First-principles data

GeNiPdPt2Si (P3m1, No. 156), (2+2) SL
functional: r2SCAN meta-GGA
V/N: 15 Å^3/atom

PdPtTe2 (P-3m1, No. 164), (3+3) SL
functional: r2SCAN meta-GGA
mass density: 10.59 g cm⁻³
average nearest-neighbor distance: 2.805 Å
lattice constant a: 4.201 Å
c-axis length: 17.14 Å
average distance from Pt to its 8 nearest neighbors: 2.820 Å
average distance from Pd to its 8 nearest neighbors: 2.831 Å

NiSiGe (P4/nmm), 1 + 1 superlattice
functional: HSE06 hybrid DFT
calculated band gap: 0.0 eV

Al8CoFe2Mn (P4/mmm, No. 123), (1+1) SL
functional: r2SCAN meta-GGA
remark: doubtful
formation enthalpy: -0.3 eV per atom

Ca2H6Mg (P-3m1, No. 164)
functional: LMBJ
effective mass of electrons: 0.63 mₑ

AuGeInS4 (I-4, No. 82)
functional: DFT (PBEsol)
formation enthalpy: -0.3 eV per atom

FeNb2 (I4/mmm, No. 139)
functional: DFT (PBEsol)
V/N: 15 Å^3/atom

S2SnZn, isolated sheet, 2L, θ = 180°, S atop S
functional: HSE06 hybrid DFT
mean density of states in a window of roughly ±0.2 eV centred on EF: 0.175 states/eV per atom

Ni3Cd (P63/mmc)
functional: rev-vdW-DF2
mean density of states in a window of roughly ±0.4 eV centred on EF: 1.317 states/eV per atom
spin polarization near the Fermi level: -38.67 %
max. atomic spin moment ms: 0.372 μB

Sc2AuCd (P4/mmm)
functional: DFT (PBEsol)
V/N: 20 Å^3/atom

AuPt3 (Pm-3m, No. 221)
functional: LAK
V/N: 17 Å^3/atom

NbSTa (P4mm, No. 99), (1+1) SL
functional: rVV10
elastic-constant Debye temperature TD: 304.0 K